copper substituted for molybdenum at the (103)[010] symmetrical tilt grain boundary in C11b-structured MoSi2 (solute on the most highly compressed Mo site, 0.99 nm² of boundary per solute atom) was studied in r²SCAN (remark: not checked against measurements), where its bulk-to-segregation-site energy difference for the solute, substitutional in bulk MoSi2 as reference (negative = exothermic segregation) equals 0.33 eV.